First-principles data

Compound, Space group, Case, Theory, Result
α-Mg, -, "(10-10) biaxial strain, ε∥ = +4.5%, ε⊥ = 0", PBEsol, average nearest-neighbor distance 3.218 Å; shortest Mg–neighbor distance in the first coordination shell 3.218 Å; longest Mg–X distance (X = first-shell neighbor) 3.325 Å
F6K2Ni, "Fm-3m, No. 225", at the lattice parameters of Rb2NiF6, PBEsol, average nearest-neighbor distance 2.056 Å; K-site bond length averaged over the 12 nearest neighbours 2.990 Å
AlInN2, "R3m, No. 160", "(0001) biaxial strain, ε∥ = +1.6%, ε⊥ = 0", PBEsol, average nearest-neighbor distance 1.968 Å; shortest N–neighbor distance in the first coordination shell 1.872 Å; longest N–X distance (X = first-shell neighbor) 2.190 Å
CdSc, "Pm-3m, No. 221", at the lattice parameters of AgCd, PBEsol, average nearest-neighbor distance 2.864 Å; Sc-site bond length averaged over the 8 nearest neighbours 2.864 Å
zinc-blende InP, "F-43m, No. 216", "(111) biaxial strain, ε∥ = +1.5%, ε⊥ = 0", PBEsol, average nearest-neighbor distance 2.563 Å; shortest In–neighbor distance in the first coordination shell 2.563 Å; longest In–X distance (X = first-shell neighbor) 2.575 Å
defect chalcopyrite CdGa2Se4, "I-4, No. 82", at the lattice parameters of CdAl2Se4, PBEsol, average nearest-neighbor distance 2.454 Å; Ga-site bond length averaged over the 4 nearest neighbours 2.424 Å
V2CN, P3m1, on the lattice of Nb2CN, PBEsol, average nearest-neighbor distance 2.031 Å; V-site bond length averaged over the 4 nearest neighbours 2.058 Å
NiSe2, "Pa-3, No. 205", at the lattice parameters of NiP2, PBEsol, average nearest-neighbor distance 2.226 Å; Se-site bond length averaged over the 4 nearest neighbours 2.289 Å
LiBeAs, P4/nmm, on the lattice of LiBeP, PBEsol, average nearest-neighbor distance 2.353 Å; As-site bond length averaged over the 4 nearest neighbours 2.270 Å
face-centered cubic Ir, -, sheared by +5.4% between the [001] and [110] axes, PBEsol, average nearest-neighbor distance 2.657 Å; shortest Ir–neighbor distance in the first coordination shell 2.657 Å; longest Ir–X distance (X = first-shell neighbor) 2.760 Å
Al3PSb2, "I-4m2, No. 119", sheared by +1.12% between the [001] and [100] axes, PBEsol, average nearest-neighbor distance 2.536 Å; shortest Sb–neighbor distance in the first coordination shell 2.629 Å; longest Sb–X distance (X = first-shell neighbor) 2.640 Å
Mg2Si, Fm-3m, "+2.4% uniaxial strain along [111], other dimensions held", r2SCAN, average nearest-neighbor distance 2.749 Å; shortest Mg–neighbor distance in the first coordination shell 2.749 Å; longest Mg–X distance (X = first-shell neighbor) 2.802 Å